Computed values

| formula | system | theory | remark | ⁶⁷Zn NQCC (C_Q) [MHz] |
|---|---|---|---|---|
| a-In-Zn-O (cation ratio In:Zn = 1:2) | Zn atom (bonded to 4 O; 2.76 Å from the defect) at an O vacancy holding one H (charge +1; as H on metal; the missing O was bonded to 1 In and 3 Zn; nearest metals Zn at 1.9 Å, Zn at 1.9 Å, In at 2.4 Å, Zn at 2.8 Å and In at 3.0 Å) | LAK on r2SCAN geometries | such values missed their lab check; a learned potential made the glass; includes a lasting rearrangement of the glass | 19.6 |
| a-Ga-Zn-O (cation ratio Ga:Zn = 1:5) | Zn atom (bonded to 4 O; to 5 O without the defect; 2.26 Å from the defect) at interstitial H (charge -1; as a hydroxyl; nearest metals Zn at 2.3 Å, Zn at 2.3 Å, Zn at 2.4 Å, Zn at 2.6 Å and Zn at 2.9 Å) | LAK on r2SCAN geometries | such values missed their lab check; a learned potential made the glass; it may ionize in a larger cell; metals trap two of the electrons, and in HSE06 such forms are almost never as stable as charge +1; includes a lasting rearrangement of the glass | 20.7 |